Calculated properties

| compound | space group | system | functional | remark | result |
|---|---|---|---|---|---|
| Fm-3m Pt(100) on I-42m Cu2WS4(001) | - | - | r²SCAN+rVV10 | this method failed a lab check: work of separation | work of separation (WoS) 1.58 J m⁻² |
| Cu3Au(111) contact to 1L-HfS2 | - | - | r²SCAN+rVV10 with HSE06 band edges | this method failed a lab check: a barrier's change between two contacts, against spectra | Ec − EF at the interface 0.277 eV; EF − Ev at the interface 1.78 eV |
| Fm-3m Au(111) on P3121 GaAsO4(01-12) | - | - | r²SCAN+rVV10 | - | smallest cross-interface atomic separation 2.21 Å |
| R-3m SrCN2(01-12) on Fd-3m MgSc2S4(110) | - | - | r²SCAN+rVV10 | - | work of separation (WoS) 0.781 J m⁻²; smallest cross-interface atomic separation 2.19 Å; interfacial dipole shift -0.851 eV |
| I41/a HfGeO4(112) on P63/mmc MoTe2(0001) | - | - | r²SCAN+rVV10 with HSE06 band edges | - | valence-band edge of the film above that of the substrate -3.43 eV; conduction-band edge of the film above that of the substrate 1.61 eV |
| rhombohedral RbLaS2(0001)/chalcopyrite-type CuPN2(110), fit 4 | - | - | r²SCAN+rVV10 | - | work of separation (WoS) 0.287 J m⁻²; smallest cross-interface atomic separation 2.86 Å; interfacial dipole shift -2.68 eV |
| defect chalcopyrite ZnIn2Te4(100)/h-YInO3(10-10) heterostructure | - | - | r²SCAN+rVV10 with HSE06 band edges | - | valence-band edge of the film above that of the substrate 1.04 eV; conduction-band edge of the film above that of the substrate -1.09 eV |
| orthorhombic SrCaSi(001)/trigonal SnS2(0001) | - | - | r²SCAN+rVV10 | - | work of separation (WoS) 1.63 J m⁻²; smallest cross-interface atomic separation 2.16 Å; interfacial dipole shift -2.68 eV |
| P63/mmc Zn(0001) on I4/mmm Y2BiO2(103) | - | - | r²SCAN+rVV10 | - | work of separation (WoS) 0.952 J m⁻²; smallest cross-interface atomic separation 2.13 Å; ΔΦ (film relative to the substrate) 0.410 eV |
| MoxW1−xTe2 (x = 0.5)/In2Se3-tet vdW heterojunction | - | - | r²SCAN+rVV10 with HSE06 band edges | this method failed a lab check: barrier for holes | valence-band edge of the bottom layer above that of the top layer -0.544 eV |
| quartz-type AlAsO4(0001)/trigonal Hf2N2S(0001) heterostructure | - | - | r²SCAN+rVV10 with HSE06 band edges | - | valence-band edge of the film above that of the substrate -3.17 eV; conduction-band edge of the film above that of the substrate 1.31 eV |
| interface of Al0.1875Ga0.8125As0.875P0.125 with InxAl1−xP (x = 0.0625) (substrate: Al0.1875Ga0.8125P(110)) | - | - | HSE06+SOC | - | conduction-band edge of the second layer above that of the first layer -0.240 eV; valence-band edge of the first layer above that of the second layer 1.08 eV; theoretical bandgap of the first layer 1.28 eV; theoretical bandgap of the second layer 2.12 eV |
| P6222 TaGe2(0001) on Fm-3m Cu(111) | - | - | r²SCAN+rVV10 | - | work of separation (WoS) 3.33 J m⁻²; smallest cross-interface atomic separation 2.48 Å; ΔΦ (film relative to the substrate) -0.370 eV |
| Pm-3m FeCo(110) on P21/m TiS3(001) | - | - | r²SCAN+rVV10 | this method failed a lab check: work of separation | work of separation (WoS) 2.08 J m⁻² |
| Pnma GdAlO3(100) on I4/mmm SrO2(001), fit 2 | - | - | r²SCAN+rVV10 | - | work of separation (WoS) 0.964 J m⁻²; smallest cross-interface atomic separation 2.25 Å; interfacial dipole shift 1.09 eV |
| 3C-Ag(100)/cubic Y2O3(110) | - | - | r²SCAN+rVV10 | - | smallest cross-interface atomic separation 2.39 Å; interfacial dipole shift 1.64 eV |
| body-centered cubic Li(110)/L12 NbRh3(110), fit 3 | - | - | r²SCAN+rVV10 | - | smallest cross-interface atomic separation 2.50 Å; ΔΦ (film relative to the substrate) -0.719 eV |
| P-3m1 Zr5Te6(10-10) on P63/mmc YSF(0001) | - | - | r²SCAN+rVV10 | this method failed a lab check: work of separation | work of separation (WoS) 0.971 J m⁻² |
| hexagonal Ti(0001)/1:2 ordered perovskite Ba3MgNb2O9(0001) | - | - | r²SCAN+rVV10 | this method failed a lab check: work of separation | work of separation (WoS) 1.79 J m⁻² |
| TiSi2(010) [Cmcm]/rhombohedral Ga2O3(0001) | - | - | r²SCAN+rVV10 | this method failed a lab check: work of separation | work of separation (WoS) 1.82 J m⁻² |
| Sc2AlSi2 | P4/mbm | (201) surface | r²SCAN | - | workfunction 4.04 eV |
| face-centered cubic Au(111)/rhombohedral MoS2(0001) | - | - | r²SCAN+rVV10 | - | smallest cross-interface atomic separation 2.88 Å; interfacial dipole shift 0.473 eV |
| cubic PbSe(100)/cubic Li2S(110) | - | - | r²SCAN+rVV10 | - | work of separation (WoS) 0.391 J m⁻²; smallest cross-interface atomic separation 2.81 Å; interfacial dipole shift 0.108 eV |
| pyrochlore-type La2Zr2O7(110)/tetragonal AuI(001) heterostructure | - | - | r²SCAN+rVV10 with HSE06 band edges | - | valence-band edge of the film above that of the substrate -1.59 eV; conduction-band edge of the film above that of the substrate 1.86 eV |
| Ba3Sn2O7 | I4/mmm | - | HSE06 with spin-orbit coupling where it matters, over all directions | - | electron band mass 0.38 m0 |
| interface of CdS1−xTex (x = 0.25) with In0.5Al0.1875Ga0.3125As (substrate: InP(110)) | - | - | HSE06+SOC | - | valence-band edge of the first layer above that of the second layer -0.576 eV; theoretical bandgap of the first layer 1.38 eV; theoretical bandgap of the second layer 0.921 eV |
| cubic NbC(100)/monoclinic AlNbO4(110) contact | - | - | r²SCAN+rVV10 with HSE06 band edges | this method failed a lab check: a barrier's change between two metals on one substrate | Ec − EF at the interface 1.31 eV; EF − Ev at the interface 3.81 eV |
| face-centered cubic Au(111)/monoclinic TiS3(001) contact, fit 2 | - | - | r²SCAN+rVV10 with HSE06 band edges | this method failed a lab check: a barrier's change between two metals on one substrate | Ec − EF at the interface 0.298 eV; EF − Ev at the interface 0.789 eV |
| P63/mmc Ti2AlN(0001) on I4/mmm Bi2O2Se(103) | - | - | r²SCAN+rVV10 | this method failed a lab check: work of separation | work of separation (WoS) 3.89 J m⁻² |
| tetragonal Ag2BaGeS4(100)/InSe(0001) [P63/mmc] heterostructure | - | - | r²SCAN+rVV10 with HSE06 band edges | - | valence-band edge of the film above that of the substrate 0.347 eV; conduction-band edge of the film above that of the substrate 0.852 eV |
| 3C-Ag(100)/monoclinic ZrSe3(001) | - | - | r²SCAN+rVV10 | this method failed a lab check: work of separation | work of separation (WoS) 1.01 J m⁻² |
| cubic SrZrO3(100)/tetragonal BaMoO4(001) | - | - | r²SCAN+rVV10 | - | work of separation (WoS) 1.35 J m⁻²; smallest cross-interface atomic separation 2.28 Å; interfacial dipole shift -0.0911 eV |